Computed values

When GeAsTe$_3$ [R$\bar{3}$] is calculated with r2SCAN+rVV10, the magnetic moment per atom is 0.00 μB/atom.
We ran PBE on NiSbTe [P3m1] and found that its magnetic moment per atom is 0.00 μB/atom.
When Ho$_9$Ti$_6$TaO$_{28}$ [P1] is calculated with r2SCAN (remark: 4f moments left out), the magnetic moment per atom is 0.00 μB/atom.
When GaTeI [P2$_1$/c] is calculated with r2SCAN+D4, the magnetic moment per atom is 0.00 μB/atom.